{"compound": "the reaction SiHCH3* → SiCH3* + H* on Cu(111)", "method": "rev-vdW-DF2", "remark": "this method missed its lab check", "forward activation barrier from the adsorbed reactant [eV]": 0.22}
{"compound": "gas-phase ion-pair formation e⁻ + SiH2(NMe2) → SiH(NMe2)⁺ + H⁻ + e⁻", "method": "ωB97M-V//ωB97X-D3(BJ)", "remark": "not checked against measurements", "thermochemical threshold E_th(0 K) [eV]": 9.37}
{"compound": "an O vacancy with added 2 H near the interface of amorphous Al2O3 on amorphous In3GaZn2O8", "system": "0.4 Å into the amorphous In3GaZn2O8 from interface 1", "method": "DFT (r2SCAN)", "remark": "one site in one model; one charge is only metastable; the passivant doesn't stay bonded at the defect; includes a wider rearrangement of the stack; the same calculation in HSE06 missed its lab check", "(+4/+3) charge transition level above the a-In3GaZn2O8 VBM [eV]": 2.97}
{"compound": "the gas-phase ion-pair formation e⁻ + GaBr → Ga⁺ + Br⁻ + e⁻", "method": "PBE0-D3(BJ)//ωB97X-D3(BJ)", "remark": "not checked against measurements", "thermochemical threshold E_th(0 K) [eV]": 6.95}